Calculated properties

Compound, Case, Functional, Remark, Lowest-formation-energy charge state with the Fermi level at the valence band edge of 4H-SiC [e], "q(EF = EC), 4H-SiC [e]"
interstitial H near the interface of SiO2 on 4H-SiC(11-20), "0.1 Å into the amorphous SiO2 from interface 1, bonded to 1 C at charge +1, bonded to 2 Si at charge -1", HISS, one site in one model; shallow levels aren't counted; its depth differs with its charge, 1, -1